GGA-PBEsol predicts that randomly placed Cl atoms on Al sites in CuAl2 (I4/mcm) (6.2 per 100 lattice sites, or 9% of the Al sites) (remark: the lattice partly rebuilt itself on relaxing) has a d_min(Cl–Cl) of 2.88 Å, a smallest separation between any chlorine atom and its nearest copper neighbour of 2.27 Å, a smallest separation between any chlorine atom and its nearest aluminum neighbour of 2.23 Å, a d_min(Cu–Cu) of 2.38 Å, a smallest separation between any copper atom and its nearest aluminum neighbour of 2.37 Å and a d_min(Al–Al) of 2.56 Å.